1. reaction 1/2 [RhCl3]2(g) + 3/4 Si2H6(g) → Rh(s) + 3/2 SiCl2(g) + 9/4 H2(g): RPBE//rev-vdW-DF2 (remark: this method missed its lab check, putting depositions too far uphill) E_elec(products) − E_elec(reactants) -1.81 eV, ΔrG at 200 °C, pi = 1 bar for every gas -3.41 eV, ΔrG at 300 °C, pi = 1 bar for every gas -3.70 eV, ΔrG at 400 °C, pi = 1 bar for every gas -4.00 eV
2. reaction Ru(PhEt)(chd)(g) + 10 H2(g) → Ru(s) + C6H6(g) + 8 CH4(g), PhEt: ethylbenzene, chd: 1,3-cyclohexadiene: RPBE//rev-vdW-DF2 (remark: this method missed its lab check, putting depositions too far uphill) E_elec(products) − E_elec(reactants) -9.87 eV, ΔrG at 200 °C, pi = 1 bar for every gas -8.01 eV, ΔrG at 300 °C, pi = 1 bar for every gas -7.90 eV, ΔrG at 400 °C, pi = 1 bar for every gas -7.76 eV
3. reaction MoOCl4(g) + 2 H2O(g) → Mo(s) + 3/2 O2(g) + 4 HCl(g): optB88-vdW//rev-vdW-DF2 (remark: this method missed its lab check, putting depositions too far uphill) E_elec(products) − E_elec(reactants) 8.31 eV, ΔrG at 200 °C, pi = 1 bar for every gas 6.35 eV, ΔrG at 300 °C, pi = 1 bar for every gas 6.03 eV, ΔrG at 400 °C, pi = 1 bar for every gas 5.70 eV
4. net reaction IrF6(gas) + 3 CH3CH2I(gas) → Ir(solid) + 3 C2H2(gas) + 6 HF(gas) + 3 HI(gas): optB88-vdW//rev-vdW-DF2 (remark: this method missed its lab check, putting depositions too far uphill) E_elec(products) − E_elec(reactants) 4.09 eV, ΔrG at 200 °C, pi = 1 bar for every gas -2.14 eV, ΔrG at 300 °C, pi = 1 bar for every gas -3.27 eV, ΔrG at 400 °C, pi = 1 bar for every gas -4.41 eV